With r²SCAN+rVV10//rev-vdW-DF2, we obtain for Al(N(CH₃)₂)2(ads) on CoAl(110) terminated by a mixed Al/Co layer (remark: the same calculation in rev-vdW-DF2 missed its lab check; the slab's lower magnetic state isn't used) a formation energy (against Al(s), CH4(g), NH3(g) and H2(g)) of 1.58 eV.

With r²SCAN on HSE06 geometries, we obtain for a missing Ti atom in rutile titanium dioxide (charge 0, spin 1, about C1 symmetry, nucleus: O with 2 Ti at 1.80 Å, 2.49 Å from the atom with the most spin) (remark: the state is in doubt) a quadrupole coupling eQVzz/h of ¹⁷O of -0.90 MHz and a net spin on the atom (in its Voronoi cell) of 0.017 electrons.

Calculations on an O atom (neighbours Zn at 1.90 Å (which has 4 O), In at 2.07 Å (4 O), In at 2.15 Å (5 O); 2.91 Å from the defect) at an O vacancy holding two H (charge 0; as two H on metals; the missing O was bonded to 2 In and 1 Ga; nearest metals Ga at 1.9 Å, In at 2.3 Å, In at 2.3 Å, In at 3.5 Å and Zn at 4.0 Å) in low-density amorphous InGaZnO₄ (4.75 g/cm³) with r²SCAN ΔSCF (remark: not checked against measurements; a learned potential made the glass) yield a core-level O 1s binding-energy shift (relative to its element's mean in the defect-free film) of -0.26 eV.

Calculations on the gas-phase dissociative ionization e⁻ + 4-MeC6H4NH2 → C6H6N⁺ (SMILES Nc1cc[c]cc1) + CH3 + 2 e⁻ (parent molecule: 4-methylaniline) with r²SCAN-D4//ωB97X-D3(BJ) yield a thermochemical threshold energy at 0 K of 11.53 eV.

With HSE06 ΔSCF on r²SCAN+rVV10 geometries, we obtain for a surface O atom (bonded to 3 Zn, and to Hf of the adsorbate; 0.1 Å below the adsorbate-free surface's top heavy atom) beside the adsorbed product of the step HfCl3* → HfCl2* + Cl* (earlier: HfCl4 dissociates at its bond to Cl) on adsorbate-free wurtzite-type ZnO(101̄0) (adsorbed at a surface density of 0.75 × 10¹⁴ per cm²) (remark: its lab check passed, but had no case like this; the product may have lower forms) a core-level O 1s binding energy (from the vacuum level of the adsorbate-free surface, calibrated to one measured line) of 535.08 eV and a core-level O 1s binding-energy shift (relative to the substrate's own line) of -0.29 eV.

With RPBE//rev-vdW-DF2, we obtain for the reaction cyclo[C(CH(CH3)2)CHCHC(CH2)CHCH]* + O* → cyclo[C(C(CH3)2)CHCHC(CH2)CHCH]* + OH* on Ru(0001) (remark: not checked against measurements) a reaction energy (each species adsorbed separately) of 0.85 eV.

Calculations on gaseous MnH⁺ (sextet, cation of: manganese monohydride) with ωB97X-D3(BJ) yield a zero-point energy of 0.110 eV and a harmonic wavenumber of 1772 cm-1.

With PBE0-D3(BJ)/SMD//B3LYP-D4, we obtain for aqueous-phase Si-N cleavage by HF + HCl in Si(OH)₃-NHSiH₃ (SiN cluster model) (associative reaction path, 1 M etchant as a preformed complex, 3 added explicit waters) (remark: this method missed its lab check) a Gibbs energy of the reactant complex relative to the separated reactants (25 °C) of -0.7 kJ/mol, a Gibbs energy of the first transition state relative to the separated reactants (Si-F forms and H transfer, 25 °C) of 26.4 kJ/mol, a Gibbs energy of the intermediate relative to the separated reactants (adduct, 25 °C) of -19.5 kJ/mol, a Gibbs energy of the second transition state relative to the separated reactants (Si-N breaks, 25 °C) of -4.3 kJ/mol and a Gibbs energy of the product complex relative to the separated reactants (25 °C) of -77.1 kJ/mol.

With r²SCAN ΔSCF on r²SCAN+rVV10 geometries, we obtain for a Hf atom (bonded to 4 N, and to 2 O of the surface) of intact adsorbed Hf(NMe2)4 on clean m-ZrO₂(1̄11) (adsorbed at a surface density of 0.75 × 10¹⁴ per cm²) (remark: not checked against measurements; less sure for a transition metal in a compound) a core-level Hf 4f7/2 binding-energy shift (relative to Hf bonded to 4 N in gaseous Hf(NMe2)4) of 0.24 eV, an initial-state part of the Hf 4f7/2 shift (relative to Hf bonded to 4 N in gaseous Hf(NMe2)4) of 1.18 eV and a final-state (screening) part of the Hf 4f7/2 shift (relative to Hf bonded to 4 N in gaseous Hf(NMe2)4) of -0.94 eV.

Calculations on dissociative electron attachment to gas-phase SiHF₃ yielding SiHF₂⁻ + F with r²SCAN-D4//ωB97X-D3(BJ) (remark: not checked against measurements) yield a thermochemical threshold energy at 0 K of 5.31 eV.

Calculations on a C atom (bonded to H and 2 C, and to Ru of the surface; one of 4 alike) of intact adsorbed benzotriazole on clean RuAl(110) (adsorbed at a surface density of 1.00 × 10¹⁴ per cm²) with r²SCAN ΔSCF on r²SCAN+rVV10 geometries (remark: its lab check passed, but had no case like this) yield a core-level C 1s binding energy (from the Fermi level, calibrated to one measured line) of 284.40 eV.

With transition-state theory on rev-vdW-DF2//r²SCAN+rVV10, we obtain for MoO2Cl2 adsorbed on a full inhibitor layer of acetylacetone (enol) (bound by Hacac → C5H7O2* + H*; 2.6 per nm²) on bare C54 TiSi₂(001) surface (surface cell area 1.57 nm², p = 10 Pa) (remark: not checked against measurements; the adsorbed precursor is ionized, so this holds only at about one per cell; the slab has a lower form; with estimated vibrations) a log10 of the equilibrium fractional coverage by the intact molecule, ignoring reactions (400 °C) of -6.8.

Calculations on the gas-phase dissociative ionization e⁻ + InH(NEt2) → InH + NEt2⁺ (rearranged) + 2 e⁻ with ωB97M-V//ωB97X-D3(BJ) (remark: not checked against measurements) yield a thermochemical threshold energy at 0 K of 6.13 eV.

With HSE06, we obtain for a vacancy of C in C in Fd-3m (net spin 3 μB at charge -1 and 2 μB at charge -2) a mass-weighted displacement ΔQ between the charge states (-1/-2) of 0.35 amu^½ Å and a largest displacement of an atom between the charge states (-1/-2) of 0.03 Å.

Calculations on a near-interface Si dangling bond with three O back-bonds at SiO₂/Si-strained Si₀.₇₅Ge₀.₂₅(110) (4.3 Å into the amorphous SiO2 from interface 2, total charge +1, reaction: Si-H + H on an anion → bare Si + H2) with r²SCAN + transition-state theory with a kT/h prefactor (remark: one path at one site in one model; the same calculation in HSE06 missed its lab check) yield a log10 of the zero-point-corrected forward rate per second (at 125 °C) of 4.3 and a log10 of the zero-point-corrected forward rate per second (at 400 °C) of 8.0.

With r²SCAN with semicore states, we obtain for an O atom (bonded to 3 In and 1 Ga at 1.90 to 2.43 Å) in non-crystalline In-Ga oxide of metal composition In:Ga = 2:1 (pristine, quenched model 1) (remark: such values missed their lab check; a learned potential made the glass) a quadrupole coupling C_Q of ¹⁷O of -3.10 MHz.

Calculations on an O atom (in ClOS; bonded to S, and to Hf of the surface) of reacted SOCl2 (split into ClO2S (with O from the slab, on Hf) and Cl (on Hf)) on amorphous HfO₂ with 6.7 OH groups/nm² (adsorbed at a surface density of 0.84 × 10¹⁴ per cm²) with r²SCAN ΔSCF on r²SCAN+rVV10 geometries (remark: its lab check passed, but had no case like this; one small patch, and a learned potential made the glass; other products may be lower) yield a core-level O 1s binding energy (from the vacuum level of the adsorbate-free surface, calibrated to one measured line) of 536.39 eV, a core-level O 1s binding-energy shift (relative to the substrate's own line) of 2.04 eV, an initial-state part of the O 1s shift (relative to the substrate's own line) of 1.41 eV and a final-state (screening) part of the O 1s shift (relative to the substrate's own line) of 0.63 eV.

Calculations on marcasite-type nickel diantimonide (r2SCAN-relaxed structure, c < a < b) with r²SCAN yield a ballistic conductance per area (across the (111) plane) of 0.527 ×10¹⁵ S/m².

Calculations on an isolated neutral H–Cr atom pair (most stable electronic state found, E = 0 for the dissociated atoms) with scalar-relativistic CCSD(T) (remark: not checked against measurements) yield an interaction energy (0.05 Å apart) of 4864.6 eV, an interaction energy (0.07 Å apart) of 3092.8 eV, an interaction energy (0.15 Å apart) of 972.1 eV, an interaction energy (0.2 Å apart) of 594.3 eV, an interaction energy (0.25 Å apart) of 387.6 eV and an interaction energy (0.3 Å apart) of 260.8 eV.

Calculations on H hopping between interstitial positions in molybdenum monocarbide (MoC) in P6̄m2 (without tunneling correction, no direction given) with r²SCAN + harmonic transition-state theory (remark: not checked against measurements; the barrier along one axis is at rougher settings; one hop wasn't confirmed by a DFT saddle, so a barrier may be higher) yield a ratio of deuterium's diffusivity to hydrogen's (100 °C) of 0.33, a ratio of deuterium's diffusivity to hydrogen's (400 °C) of 0.51 and a ratio of deuterium's diffusivity to hydrogen's (800 °C) of 0.61.

With ωB97M-V//PBE0-D3(BJ), we obtain for the gas-phase reaction HfCp2(NEt2)2 → HfCp2(NEt2) + NEt2 (remark: not checked against measurements) a bond dissociation enthalpy at 298 K of 303.8 kJ/mol, a Gibbs energy of reaction at 298 K and 1 bar of 239 kJ/mol, a Gibbs energy of reaction at 500 K and 1 bar of 195 kJ/mol and a Gibbs energy of reaction at 700 K and 1 bar of 152 kJ/mol.

With transition-state theory on ωB97M-V//r²SCAN+rVV10, we obtain for the reaction O-[C3H9Si]* + MoO2Cl2 → O-MoOCl2(O[C3H9Si])* at a full inhibitor layer of (dimethylamino)trimethylsilane (bound by SiMe3(NMe2) + H* → SiC3H9* + C2H7N; 2.8 per nm²) on amorphous SiO₂ with 4.1 OH/nm² (surface cell area 1.45 nm², p = 10 Pa) (remark: not checked against measurements; an unconfirmed saddle; one patch of a glass that a learned potential made; the slab has a lower form; with estimated vibrations) a log10 of the rate constant of the reaction from the adsorbed state in s⁻¹ (400 °C) of 1.1.

Calculations on the gas-phase dissociative electron attachment e⁻ + Mg(OH)(OiPr) → Mg(OiPr)⁻ + OH with PBE0-D3(BJ)//ωB97X-D3(BJ) (remark: not checked against measurements) yield a thermochemical threshold energy at 0 K of 3.16 eV.

With LAK on r²SCAN geometries, we obtain for a Zn atom (neighbours O at 1.91, 1.91 and 2.05 Å; nearest metal Zn at 2.87 Å; 1.92 Å from the defect) with the most spin in its sphere at an O vacancy (charge +1; the missing O was bonded to 1 In and 2 Zn; nearest metals Zn at 1.9 Å, Zn at 1.9 Å, In at 2.3 Å, Zn at 2.8 Å and Zn at 3.1 Å) in amorphous indium gallium zinc oxide with an atomic ratio of In:Ga:Zn = 5:1:6 (remark: a learned potential made the glass; it may ionize in a larger cell; this form is never the stable one in HSE06) a net s spin on the atom (in its PAW sphere) of 0.035 electrons, a net p spin on the atom (in its PAW sphere) of 0.042 electrons and a net d spin on the atom (in its PAW sphere) of 0.012 electrons.

With PBE0-D3(BJ)//ωB97X-D3(BJ), we obtain for the gas-phase dissociation GaH2Ph → GaHPh + H (remark: not checked against measurements) a bond dissociation energy at 0 K of 3.32 eV.

Calculations on aqueous-phase rupture of the Zr–O linkage in Zr(OH)₃-OZr(OH)₃, a cluster mimicking ZrO₂, by a pair of HF molecules (1 M pre-complexed etchant, +3 explicit H2O, new metal-ligand bond forms first) with LC-ωPBE-D3(BJ)/SMD//B3LYP-D4 (remark: this method missed its lab check; includes the metal's uptake of water; the metal may hold too few waters; forms with a further bridge, which can be much lower, were left out) yield a Gibbs energy of the reactant complex relative to the separated reactants (25 °C) of -73.5 kJ/mol, a Gibbs energy of the first transition state relative to the separated reactants (Zr-F forms and H transfer, 25 °C) of -60.7 kJ/mol, a Gibbs energy of the first intermediate relative to the separated reactants (with the bond whole and a new group other than water on the metal, 25 °C) of -136.8 kJ/mol, a Gibbs energy of the second transition state relative to the separated reactants (Zr-F forms and 2 H transfers, 25 °C) of -99.1 kJ/mol, a Gibbs energy of the second intermediate relative to the separated reactants (with the bond whole and a new group other than water on the metal, 25 °C) of -179.9 kJ/mol and a Gibbs energy of the third transition state relative to the separated reactants (2 H transfers, 25 °C) of -128.3 kJ/mol.

Calculations on cyclo[CH(SiCl2)CHCHCHCH] adsorbed on Si-terminated NbSi2(10-12) with rev-vdW-DF2 yield a net Bader charge on the adsorbate of -1.70 e, a work function change on adsorption (one adsorbate per 1.53 nm²) of -0.20 eV and a highest harmonic wavenumber of the adsorbate of 3114 cm-1.

Calculations on YCo₂Si₂ in I4/mmm ((100)-oriented single crystal, current direction [010], completely diffuse boundary scattering at the surfaces) with r²SCAN + a Boltzmann size-effect model (remark: not checked against measurements; its bulk resistivity comes from a calculation that missed its lab check) yield a square-wire resistivity at 295 K (5 nm wide) of 54.4 μΩ cm, a square-wire resistivity at 295 K (10 nm wide) of 35.9 μΩ cm and a square-wire resistivity at 295 K (20 nm wide) of 26.1 μΩ cm.

With RPBE//rev-vdW-DF2, we obtain for CH3N(CH3)CHCH(CH3)O adsorbed on Si-terminated NiSi2(111) (remark: the same calculation in rev-vdW-DF2 missed its lab check) a formation energy (against CH4(g), H2O(g), NH3(g) and H2(g)) of 5.77 eV.

With HSE06+rVV10 on r²SCAN+rVV10 geometries, we obtain for single-atom Y on a suspended graphene monolayer with a 21.8° misorientation tilt grain boundary built from pentagons and heptagons (remark: not checked against measurements) a barrier to pass through the sheet from where it lands of 7.21 eV.

Calculations on amorphous Si₃N₄ with one added Ru atom (mean of per-cell minimum-energy sites) with DD-PBE0 on r²SCAN geometries (remark: not checked against measurements; a learned potential made the glass; the guest binds to a flaw of the glass in some cells) yield a transition level above valence band (+3/+2) of 0.55 eV, a transition level above valence band (+2/+1) of 1.68 eV, a transition level above valence band (+1/0) of 2.13 eV and a transition level above valence band (0/-1) of 2.84 eV.

With ωB97M-V//PBE0-D3(BJ), we obtain for the gas-phase reaction Cu(OEt) → Cu(OH) + C2H4 (remark: not checked against measurements) an activation enthalpy at 298 K (one step) of 227.7 kJ/mol, a Gibbs energy of activation at 298 K and 1 bar (one step) of 230 kJ/mol, a Gibbs energy of activation at 500 K and 1 bar (one step) of 231 kJ/mol and a Gibbs energy of activation at 700 K and 1 bar (one step) of 231 kJ/mol.